Calculated properties

reaction chain-C6* → CCCC* + C2* on Al-terminated θ-CuAl2(001), chain-C6: a chain of bare carbon atoms by r²SCAN+rVV10//rev-vdW-DF2 (remark: not checked against measurements) -> energy change of the surface reaction, each species adsorbed on its own 0.27 eV
amorphous Al<sub>2</sub>O<sub>3</sub> film surface with an areal OH density of 7.2/nm², reaction C3H9Si* + H2O → C3H10OSi + H* at a full inhibitor layer of (dimethylamino)trimethylsilane (bound by SiMe3(NMe2) + H* → SiC3H9* + C2H7N; 2.7 per nm²), 1.11 nm² cell by r²SCAN+rVV10 (remark: this method missed its lab check on layers' densities and losses; one patch of a glass that a learned potential made; the slab has a lower form) -> final-state energy with products adsorbed, relative to reactants at infinite separation 0.10 eV, ΔE, separated reactants → separated products 0.47 eV, ΔE<sub>des</sub> (gaseous product) 0.37 eV
decomposition of adsorbed SiH<sub>2</sub>OC(CH<sub>3</sub>)(CHC(CH<sub>3</sub>)(O)) to adsorbed acetylacetonate and adsorbed SiH<sub>2</sub> on the silicon-terminated (111) surface of CoSi<sub>2</sub>, acac: acetylacetonate by r²SCAN+rVV10//rev-vdW-DF2 (remark: not checked against measurements) -> energy change of the surface reaction, each species adsorbed on its own 0.44 eV
CH<sub>3</sub>NC(CH<sub>2</sub>)NCH<sub>3</sub>_ads → CH<sub>3</sub>NC(CH<sub>2</sub>)NCH<sub>2</sub>_ads + H_ads on silicon-terminated NiSi<sub>2</sub>(111) by RPBE//rev-vdW-DF2 (remark: not checked against measurements) -> energy change of the surface reaction, each species adsorbed on its own 0.36 eV
clean Si(001)-(2×1) surface, ε<sub>xx</sub> = ε<sub>yy</sub> = +3.0%, reaction SiH2Cl2(g) → SiH2Cl* + Cl* (dissociative adsorption; the two halves go to facing atoms of two dimer rows) at whichever two nearby dimer atoms give the lowest path (bare Si and bare Si), 2.51 nm² cell by HSE06-D3(BJ)//r²SCAN+rVV10 (remark: not checked against measurements; a bare dimer is flat rather than buckled in some state; on this stretched face a flat dimer may be lower) -> reaction energy relative to the separated reactants, product at the best site found -2.55 eV
dehydrogenation of NH<sub>3</sub>* to NH<sub>2</sub>* by adsorbed N,N'-dimethylacetamidinate to form the adsorbed amidine on Ni(111), HMe-amd: N,N'-dimethylacetamidine, Me-amd: N,N'-dimethylacetamidinate by r²SCAN+rVV10//rev-vdW-DF2 (remark: not checked against measurements) -> energy change of the surface reaction, each species adsorbed on its own 0.40 eV
reaction Mo((CH3)3CN)(N(CH3)2)2* → Mo(N(CH3)2)2* + (CH3)3CN* on Mo/N-terminated β-Mo2N(001) by RPBE//rev-vdW-DF2 (remark: this method puts whole depositions too far uphill) -> energy change of the surface reaction, each species adsorbed on its own -0.22 eV
amorphous HfO2 with 6.7 OH per nm², reaction [C2H5O]* + MoCl5 → Cl* + [C2H5O]MoCl4 at a full inhibitor layer of ethanol (bound by EtOH + OH* → C2H5O* + H2O; 5.9 per nm²), 1.19 nm² cell by r²SCAN+rVV10 (remark: not checked against measurements; one patch of a glass that a learned potential made) -> final-state energy with products adsorbed, relative to reactants at infinite separation -1.45 eV, ΔE, separated reactants → separated products -0.57 eV
cyclo[CH(SiI<sub>3</sub>)CHCHCHCH](a) → cyclo[CH(SiI<sub>2</sub>)CHCHCHCH](a) + I(a) step on a Mo<sub>3</sub>Si(110) slab with Si termination by optB88-vdW//rev-vdW-DF2 (remark: not checked against measurements) -> energy change of the surface reaction, each species adsorbed on its own -0.89 eV
bare TiN(100) surface, reaction MoO2Cl2 → MoO2Cl* + Cl* at a full inhibitor layer of acetylacetone (enol) (bound by Hacac → C5H7O2* + ½ H2; 3.4 per nm²), less one molecule per cell,, 1.78 nm² cell by rev-vdW-DF2//r²SCAN+rVV10 (remark: not checked against measurements) -> final-state energy with products adsorbed, relative to reactants at infinite separation -2.82 eV
the reaction Al(CH3)BrCl* → AlBrCl* + CH3* on Al-terminated Al3Ta(110) by optB88-vdW//rev-vdW-DF2 (remark: this method puts whole depositions too far uphill) -> energy change of the surface reaction, each species adsorbed on its own 0.61 eV
bond scission of adsorbed CH<sub>3</sub>C(CH<sub>2</sub>)NH<sub>2</sub> that gives CH<sub>3</sub>C(CH)NH<sub>2</sub>* and H* on cobalt (0001) by r²SCAN+rVV10//rev-vdW-DF2 (remark: not checked against measurements) -> energy change of the surface reaction, each species adsorbed on its own -0.17 eV
amorphous Si3N4 with 4.3 NH2 and 4.3 NH per nm², reaction N-H* + Ru(PhEt)(Et-chd) → N-Ru(Et-chd)(PhEt·H)* (Ru(PhEt)(Et-chd) = (1-ethyl-1,4-cyclohexadiene)(ethylbenzene)ruthenium), 1.16 nm² cell by ωB97M-V//r²SCAN+rVV10 (remark: not checked against measurements; its edge-sharing tetrahedra may be unusually reactive; one patch of a glass that a learned potential made; the reference surface relaxed to a lower form; the slab has a lower form) -> final-state energy with products adsorbed, relative to reactants at infinite separation 0.07 eV
the reaction SiO* → O* + Si* on Mo(111) by RPBE//rev-vdW-DF2 (remark: not checked against measurements) -> energy change of the surface reaction, each species adsorbed on its own -0.20 eV
reaction CoCp2* → Co(cyclo[CCHCHCHCH])(Cp)* + H* on Co/Si-terminated CoSi(100) by r²SCAN+rVV10//rev-vdW-DF2 (remark: this method puts whole depositions too far uphill; the energy of spin polarization is rev-vdW-DF2's; the slab's lower magnetic state isn't used) -> energy change of the surface reaction, each species adsorbed on its own -1.45 eV
the reaction CH3C(CH2)OH* → CH3C(CH)OH* + H* on Al/Co-terminated CoAl(110) by optB88-vdW//rev-vdW-DF2 (remark: not checked against measurements) -> energy change of the surface reaction, each species adsorbed on its own -0.33 eV
decomposition of adsorbed Al(CH<sub>3</sub>)<sub>3</sub>Cl to adsorbed Al(CH<sub>3</sub>)<sub>2</sub>Cl and adsorbed CH<sub>3</sub> on the Rh(211) surface by rev-vdW-DF2 (remark: this method puts whole depositions too far uphill; a pose with a barely broken bond is lower) -> energy change of the surface reaction, each species adsorbed on its own -1.68 eV
H atom transfer from adsorbed SiH<sub>4</sub> to the Si-terminated (112) surface of tetragonal WSi<sub>2</sub>, leaving SiH<sub>3</sub>* by rev-vdW-DF2 (remark: not checked against measurements) -> energy change of the surface reaction, each species adsorbed on its own -1.17 eV
phosphosilicate glass with one P to eight Si (modelled as Si32P4O74), reaction P-O + NH3 → P-NH2 + H-O of one molecule with one P-O bond, at one 1.55 Å bond picked as typical, with the attacked P bonded to 4 O, and the leaving O to 1 P and 1 Si at an angle of 147° to the bond by r²SCAN+rVV10 (remark: this method missed its lab check on reaction energies; the glass is a bond-switching model) -> reaction energy ΔE referenced to the isolated molecule and the bare glass, negative if favorable 0.53 eV
dissociation of adsorbed SiBrN(CH<sub>3</sub>)<sub>2</sub> to adsorbed N(CH<sub>3</sub>)<sub>2</sub> and SiBr on Si-terminated TiSi(210) (lattice constants b < c < a) by r²SCAN+rVV10//rev-vdW-DF2 (remark: not checked against measurements) -> energy change of the surface reaction, each species adsorbed on its own 0.62 eV
decomposition of adsorbed CH<sub>2</sub>CC to adsorbed CH<sub>2</sub> and adsorbed C2 on the Cu(111) surface by rev-vdW-DF2 (remark: not checked against measurements) -> energy change of the surface reaction, each species adsorbed on its own 1.42 eV
bond scission of adsorbed SiCl<sub>3</sub> that gives SiCl<sub>2</sub>* and Cl* on tungsten (110) by RPBE//rev-vdW-DF2 (remark: not checked against measurements) -> energy change of the surface reaction, each species adsorbed on its own -0.55 eV
reaction CH3CH2C* → CH3CHC* + H* on Si-terminated ZrSi2(021) (axes c < a < b) by rev-vdW-DF2 (remark: not checked against measurements) -> energy change of the surface reaction, each species adsorbed on its own 0.10 eV
dissociation of adsorbed CH<sub>3</sub>C(CH<sub>2</sub>)NCCHN into adsorbed CH<sub>2</sub>C(CH<sub>2</sub>)NCCHN and an adsorbed H atom on Ni-terminated δ-Ni<sub>2</sub>Si(100) (axes b < a < c) by optB88-vdW//rev-vdW-DF2 (remark: not checked against measurements) -> energy change of the surface reaction, each species adsorbed on its own 0.30 eV
the reaction SiH4* → SiH3* + H* on Si-terminated tetragonal MoSi2(112) precovered with 4.0 N(CH3)2 per nm², 1.24 nm² cell by RPBE//rev-vdW-DF2 (remark: not checked against measurements; an adsorbed state may be short-lived) -> energy change of the surface reaction, each species adsorbed on its own 0.09 eV
dried amorphous SiO2, with strained, exposed Si and 1.4 free OH per nm², reaction SiHCl3 → SiCl3* + H*, 1.45 nm² cell by HSE06-D3(BJ)//r²SCAN+rVV10 (remark: not checked against measurements; one patch of a glass that a learned potential made; the slab has a lower form) -> final-state energy with products adsorbed, relative to reactants at infinite separation -1.72 eV
amorphous Ta<sub>2</sub>O<sub>5</sub> film surface with an areal OH density of 4.7/nm², reaction O-H* + Mo(NtBu)2(NMe2)2 → O-Mo(NtBu)2(NMe2)* + HNMe2 (Mo(NtBu)2(NMe2)2 = bis(tert-butylimido)bis(dimethylamido)molybdenum), 1.27 nm² cell by ωB97M-V//r²SCAN+rVV10 (remark: not checked against measurements; one patch of a glass that a learned potential made; the slab has a lower form) -> final-state energy with products adsorbed, relative to reactants at infinite separation -2.41 eV, ΔE, separated reactants → separated products -1.44 eV, ΔE<sub>des</sub> (gaseous product) 0.97 eV
Al(C<sub>2</sub>H<sub>5</sub>)<sub>2</sub>F_ads → Al(C<sub>2</sub>H<sub>5</sub>)<sub>2</sub>_ads + F_ads on aluminum-terminated Al<sub>3</sub>Ti(110) by rev-vdW-DF2 (remark: this method puts whole depositions too far uphill) -> energy change of the surface reaction, each species adsorbed on its own 0.27 eV
*SiH<sub>3</sub>CH<sub>3</sub> → *CH<sub>3</sub> + *SiH<sub>3</sub> on the Si-terminated (111) facet of C54-TiSi<sub>2</sub> by RPBE//rev-vdW-DF2 (remark: not checked against measurements) -> energy change of the surface reaction, each species adsorbed on its own 0.16 eV
amorphous SiO2 with one OH group to six Si (modelled as Si36O75H6), reaction Si-O + H2 → Si-H + H-O of one molecule with one Si-O bond, at one 1.63 Å bond picked for a low transition state, with the attacked Si bonded to 4 O, and the leaving O to 2 Si at an angle of 138° to the bond by PBE0-D3(BJ) on r²SCAN+rVV10 geometries (remark: the same calculation in r2SCAN+rVV10 missed its lab check on reaction energies; the glass is a bond-switching model) -> reaction energy ΔE referenced to the isolated molecule and the bare glass, negative if favorable 0.72 eV
decomposition CH<sub>3</sub>O* → CH<sub>3</sub>* + O* over Al-terminated γ-TiAl(110) by rev-vdW-DF2 (remark: not checked against measurements) -> energy change of the surface reaction, each species adsorbed on its own -1.26 eV
CHCC(a) → CCC(a) + H(a) on NiSi(111)-Ni/Si by optB88-vdW//rev-vdW-DF2 (remark: not checked against measurements) -> energy change of the surface reaction, each species adsorbed on its own 0.62 eV